First-principles data

hydroxylated (101) surface of α-cristobalite SiO2, 4.9 OH nm⁻², all single silanols, reaction O-VO(OiPr)2* + H2O → O-V(OH)2(OiPr)2* (addition across a double bond; following O-H* + VO(OiPr)3 → O-VO(OiPr)2* + iPrOH; the grafted V is bonded to one O of the surface), surface cell area 1.63 nm² by ωB97M-V//r²SCAN+rVV10 (remark: not checked against measurements; a higher saddle may lie on the way) => activation energy from the adsorbed state 1.43 eV, apparent barrier referenced to separated reactants 0.77 eV, reverse activation energy 0.22 eV
H-covered GaN(0001), reaction B(C2H5)3(g) + H* → B(C2H5)2* + C2H6(g) (exchange with a surface group; the molecule's C atom bonds to the surface group's H atom, and the rest of the molecule stays on the surface) at a surface Ga atom, H on three top atoms in four, 1.05 nm² cell by HSE06-D3(BJ)//r²SCAN+rVV10 (remark: not checked against measurements; a lower path may exist) => activation energy from the adsorbed state 1.68 eV, apparent barrier referenced to separated reactants 0.88 eV, E_b,rev referenced to the adsorbed products 1.27 eV, overall activation energy, largest rise from any state to a later one, with desorption included 1.68 eV
otherwise hydrogen-terminated Ge(001) 2x1 surface, reaction GeH3SiH3(g) → GeH2SiH3* + H* (dissociative adsorption) at the two atoms of one dimer (bare Ge and bare Ge), surface cell area 2.56 nm² by r²SCAN+rVV10 (remark: this method missed its lab check on barriers) => activation energy from the adsorbed state 0.52 eV, apparent barrier referenced to separated reactants -0.02 eV, reverse activation energy 1.99 eV, E_a,overall (largest energy increase from any state to a later one) 0.52 eV
Si(100)-(2×1):H with one H per dimer atom, etch step (*Si)2(*SiH)SiH → the surface without it + SiH2(g) (SiH2 leaving, with its neighbour's H), 1.18 nm² supercell by r²SCAN+rVV10 (remark: this method missed its lab check on barriers; for the first to leave a perfect terrace; the products lie above the transition state; the saddle covers only part of the step) => energy barrier 2.78 eV, overall activation energy (maximum energy rise from any state to any later state, desorption included) 6.85 eV